DFT results

formula, space group, case, method, remark, energy change on moving the guest from a bulk cubic site on its lower-energy side of the polar fault to the site nearest the fault plane (negative if bound) [eV], energy change on moving the guest from a bulk cubic site on its lower-energy side of the polar fault to the lowest-energy site near the fault (negative if bound) [eV]
SiC, "P6_3mc, No. 186", "P substituting for C at the (0001) stacking fault, (4,1) in Zhdanov notation,, 4H, Zhdanov sequence towards the Si face, q = +1", PBEsol on rescaled r2SCAN geometries (VASP), not checked against measurements; uncertain by about 0.005 eV from the potential step across the fault, 0.102, 0.008